rhombohedral lanthanum aluminum oxide, Hf–N defect pair (Hf_Al–N_O), C1 geometry, q = 0 by DFT (r2SCAN) (remark: the structure changed as it relaxed) → N–Al bond length at the defect 1.859 angstrom, net μ_spin 0 Bohr magnetons